First-principles data

Crystal  Space group  System  Method  Remark  Result
Al2SiO5 on (0001) GaN  -  N atom (bonded to 1 Ge at 1.81 Å and 3 Ga at 1.98 to 2.13 Å; bonded to the added Ge; 1.5 Å into the GaN from the interface at the Ga face (0001) of GaN) at a Ga dangling bond (backed by three N) with Ge in place of the Ga (charge +2; 1.3 Å into the GaN from the interface at the Ga face (0001) of GaN) in a stack  r2SCAN ΔSCF on HSE06 geometries  atoms' shifts narrowly missed their lab check; one small model of the interface  EB(N 1s) − ⟨EB⟩(N 1s inside defect-free GaN) 1.98 eV
pristine monoclinic ZrO2(-111)  -  N atom (bonded to 2 C and Sn, and to Zr of the surface; one of 2 alike) of intact adsorbed Sn(NMe2)4, surface concentration Γ = 0.75 nm⁻²  HSE06 ΔSCF on r2SCAN+rVV10 geometries  not checked against measurements  shift in N 1s binding energy from that of N bonded to 2 C and Sn in tetrakis(dimethylamido)tin(IV) vapour -0.39 eV
wurtzite GaN  No. 186  Zn dopant on a Ga site paired with an In dopant on a Ga site, charge -1, atom: N with 2 Ga at 1.89 Å, 1 Zn at 2.00 Å and 1 In at 2.08 Å, 2.0 Å from the defect  PBEsol ΔSCF on r2SCAN geometries  such values missed their lab check  binding-energy shift of the N 1s photoemission peak from its position in the defect-free material -0.98 eV
polar-oriented GaN with Si3N4 overlayers  -  N atom (bonded to 3 Ga at 1.84 to 1.86 Å; 0.0 Å from the defect's centre; 0.8 Å into the GaN from the interface at the N face (000-1) of GaN) at an N dangling bond (backed by three Ga) (charge -1; 0.8 Å into the GaN from the interface at the N face (000-1) of GaN) in a stack  r2SCAN ΔSCF on HSE06 geometries  atoms' shifts narrowly missed their lab check; one small model of the interface  EB(N 1s) − ⟨EB⟩(N 1s inside defect-free GaN) -1.61 eV
bare a-InGaZnO4  -  N atom (bonded to 2 C and Zr, and to Zn of the surface) of intact adsorbed ZrCp(NMe2)3, surface concentration Γ = 0.86 nm⁻²  HSE06 ΔSCF on r2SCAN+rVV10 geometries  not checked against measurements; one small patch, and a learned potential made the glass; at best metastable, as a reacted form is lower  ΔEB N 1s relative to ZrCp(NMe2)3 in the gas phase, N with 2 C and Zr neighbours, averaged over 3 atoms 1.49 eV
hydroxylated α-Al2O3(0001) slab carrying 15.3 bridging OH groups per square nanometer of surface  -  N atom (in C9H24N3Zr; bonded to 2 C and Zr; accepting an H bond from O; one of 3 alike) of the adsorbed product of the step O-H* + Zr(NEtMe)4 → O-Zr(NEtMe)3* + HNEtMe, surface concentration Γ = 0.73 nm⁻²  r2SCAN ΔSCF on r2SCAN+rVV10 geometries  not checked against measurements; the product may have lower forms  N 1s binding energy minus that of N bonded to 2 C and Zr in gas-phase Zr(NEtMe)4 -1.40 eV; initial-state part of the N 1s shift (relative to N bonded to 2 C and Zr in gaseous Zr(NEtMe)4) -0.77 eV; final-state (screening) part of the N 1s shift (relative to N bonded to 2 C and Zr in gaseous Zr(NEtMe)4) -0.63 eV
quartz (SiO2)  No. 154  Zr dopant on a Si site paired with a N dopant on an O site, charge +1, atom: N with 1 O at 1.47 Å, 1 Si at 1.72 Å and 1 Zr at 2.06 Å, part of the defect  PBEsol ΔSCF on r2SCAN geometries  such values missed their lab check  N 1s XPS chemical shift vs. N on the O site (q = -1) 5.17 eV
hydroxylated monoclinic HfO2(-111), with 2.3 terminal OH and 2.3 bridging OH per nm²  -  N atom (in C4H13N2OZr; bonded to 2 C and Zr, and to Hf of the surface; one of 2 alike) of the adsorbed product of the step O-Zr(NMe2)3* + H2O → O-Zr(NMe2)2(OH)* + HNMe2 (earlier: Zr(NMe2)4 binds at O-H and loses NMe2 as HNMe2), coverage 0.76 per nm²  r2SCAN ΔSCF on r2SCAN+rVV10 geometries  not checked against measurements; the product may have lower forms  N 1s core-electron binding energy shift (ΔCEBE) from N attached to 2 C and one Zr in gaseous Zr(N(CH3)2)4 0.26 eV; N 1s core-level shift in the initial-state approximation, referenced to N with 2 C and one Zr as bonded neighbors in gaseous Zr[N(CH3)2]4 1.24 eV; ΔEFS(N 1s) relative to N bonded to 2 C and Zr in gaseous Zr(NMe2)4 -0.98 eV
Ru(0001) with one fcc-bound H atom per top-layer Ru atom  -  N atom (in a molecule with no bond to the surface; bonded to 2 C and Si) of intact adsorbed SiMe3(NMe2), surface concentration Γ = 0.99 nm⁻²  PBEsol ΔSCF on r2SCAN+rVV10 geometries  not checked against measurements; the hole is probably overscreened in this small cell  core-level N 1s binding-energy shift (relative to N bonded to 2 C and Si in gaseous SiMe3(NMe2), after adding the adsorbate-free surface's work function) -0.87 eV
pristine TiN (100) facet  -  N atom (in C3H8N; bonded to 2 C, and to Ti of the surface) of the adsorbed product of the step Zr(NEtMe)4 → Zr(NEtMe)3* + NEtMe*, surface concentration Γ = 0.86 nm⁻²  PBEsol ΔSCF on r2SCAN+rVV10 geometries  not checked against measurements; the product may have lower forms; the hole is probably overscreened in this small cell  core-level N 1s binding-energy shift (relative to N bonded to 2 C and Zr in gaseous Zr(NEtMe)4, after adding the adsorbate-free surface's work function) -1.95 eV
wurtzite AlN  P63mc  Li on Al's site next to Ti on Al's site, charge -1, atom: N with 1 Ti at 1.83 Å, 2 Al at 1.86 Å and 1 Li at 2.12 Å, 1.8 Å from the defect  PBEsol ΔSCF on r2SCAN geometries  such values missed their lab check  binding-energy shift of the N 1s photoemission peak from its position in the defect-free material -0.85 eV
clean (0001) surface of β-Si3N4  -  N atom (bonded to 2 C and Sn; N-C 1.44 Å, N-Sn 2.04 Å) of intact adsorbed Sn(NMe2)4, surface concentration Γ = 0.67 nm⁻²  HSE06 ΔSCF on r2SCAN+rVV10 geometries  not checked against measurements; the surface is metastable, as it has a lower form  shift in N 1s binding energy from that of N bonded to 2 C and Sn in tetrakis(dimethylamido)tin(IV) vapour 0.59 eV
bare (111)-oriented copper surface  -  N atom (bonded to 2 C and P; one of 3 alike) of intact adsorbed P(NMe2)3, surface concentration Γ = 1.14 nm⁻²  PBEsol ΔSCF on r2SCAN+rVV10 geometries  not checked against measurements; the hole is probably overscreened in this small cell  core-level N 1s binding-energy shift (relative to N bonded to 2 C and P in gaseous P(NMe2)3, after adding the adsorbate-free surface's work function) 0.29 eV
gaseous nitrous oxide (N2O)  -  N atom (bonded to N), isolated molecule  CCSD(T) with a fixed core hole on r2SCAN+rVV10 geometries  -  N 1s CLS relative to N coordinated to 3 H in an isolated NH3 molecule 3.14 eV
Si(100)-(2×1) with every dimer capped by one OH and one H, the OH groups aligned on one side of the row  -  N atom (in C11H24N3Zr; bonded to H, 2 C and Zr) of reacted ZrCp(NMe2)3 (turned into C11H24N3Zr (with H from the slab, on O)), surface concentration Γ = 0.85 nm⁻²  HSE06 ΔSCF on r2SCAN+rVV10 geometries  not checked against measurements; the surface is metastable, as it has a lower form; other products may be lower  ΔEB N 1s relative to ZrCp(NMe2)3 in the gas phase, N with 2 C and Zr neighbours, averaged over 3 atoms 1.98 eV
bare (111)-oriented platinum surface  -  N atom (in C6H14NSi; bonded to 2 C and Si) of reacted SiH3(NiPr2) (split into C6H14NSi (on Pt) and 3 × H (on Pt)), surface concentration Γ = 0.94 nm⁻²  r2SCAN ΔSCF on r2SCAN+rVV10 geometries  not checked against measurements; other products may be lower  ΔBE(N 1s) vs. N bonded to 2 C and Si in SiH3(NiPr2)(g) (adsorbate-free surface work function added) -0.06 eV; initial-state part of the N 1s shift (relative to N bonded to 2 C and Si in gaseous SiH3(NiPr2), after adding the adsorbate-free surface's work function) 2.17 eV; final-state (screening) part of the N 1s shift (relative to N bonded to 2 C and Si in gaseous SiH3(NiPr2), after adding the adsorbate-free surface's work function) -2.23 eV